Po3Te2 (space group R-3m, No. 166); DFT (r2SCAN); RMS Fermi velocity vF,rms 14.52 10⁵ m/s; a-axis plasma energy ħω_p 9.88 eV; plasma frequency along the b axis 9.88 eV; intraband plasma frequency for c-axis polarisation 8.33 eV
gamma-CoV2O6 (space group P-1), temperature: 300; Boltzmann equation in PET-OMat, on a structure that the potential relaxed and DFT didn't (remark: without scattering by spins); lattice thermal conductivity along the b axis at 300 K from the Boltzmann transport equation with a machine-learning potential 3.43 W/(m K); MLIP-based BTE lattice thermal conductivity along c at 300 K 3.00 W/(m K)
Au2SbAsTe2 (space group P2_1/c, No. 14), temperature: 600, bands: hse06, doping: 19; Boltzmann transport at a constant relaxation time (r2SCAN's bands fitted to HSE06's, with spin-orbit coupling); thermoelectric power from the band structure alone for 10¹⁹ electrons/cm³ at 600 K -396 μV/K; electron conductivity effective mass at 600 K and a carrier concentration of 10¹⁹ cm⁻³ 0.33 m_e; Nv*K* (n-type, 10¹⁹ cm⁻³, 600 K) 6.2; peak thermoelectric power factor (PF) for electrons at 600 K with a constant relaxation time of 10 fs 50.7 μW/(cm K²); doping-optimised n-type power factor along the most favourable axis at 600 K for a 10 fs scattering time 75.8 μW/(cm K²); best-to-worst-axis S²σ ratio at 600 K, at the electron concentration that maximises the best-axis S²σ 2.2
CdSb2 (space group Pna2_1, No. 33); r2SCAN+rVV10; calculated bandgap energy 0.9 eV
KNa3Mg2Si2S8 (space group P222); r2SCAN+rVV10; magnetic moment 0.0 μB per atom
V2TiO6 (space group P4_2/mnm, No. 136); HSE06, on the structure from r2SCAN+U, of the electrons alone, at long wavelengths; index of refraction (n) 2.672; linear birefringence 0.009
ReB3 (space group P-6m2, No. 187); Meep, on r2SCAN; WGP ER (λ = 193 nm) 30.6 dB; wire-grid transmittance T at λ = 193 nm 27 %
KAsP2O7 (space group P-1, No. 2), non-spin-polarized; DFT (r2SCAN); V/N 16 A^3/atom
ordered Hf0.25Ti0.75O2 (space group Cm, No. 8), gap: G0W0; derived from HSE06+D3, and from the Bethe-Salpeter equation (on r2SCAN's bands, from G0W0's gap), with any spin-orbit correction; excitation energy of the lowest optically active exciton, including any spin-orbit correction 4.01 eV
TaRhO4 (space group I4_1md, No. 109); hybrid DFT (HSE06); calculated smallest direct band-gap energy Eg,dir 2.76 eV
Pt2SrO4 (space group P4_2/mmc, No. 131); DFT (r2SCAN); crystallographic density Dx 8.60 g cm⁻³; decomposition energy (negative if stable) 135 meV per atom; cohesive energy of the solid 4.81 eV atom⁻¹; DOS at EF 0.54 per eV per atom
WKO3 (space group Pm-3m, No. 221); DFT (r2SCAN); shear modulus G 137 GPa; Young's modulus of elasticity 343 GPa
Be4GeO6 (space group P3, No. 143); hybrid DFT (HSE06); V/N 9 A^3/atom
CaCs2H4 (space group I4/mmm, No. 139); hybrid DFT (HSE06); calculated bandgap energy 4.1 eV
NiLaN(100) (space group P4_2/mmc, No. 131), non-spin-polarized; DFT (r2SCAN); work function 2.2 eV
corundum-type Ga2O3, temperature: 300, bands: hse06, carriers: electrons, doping: 19; perturbation theory (r2SCAN); electronic contribution to the dielectric constant as entered in AMSET 4.0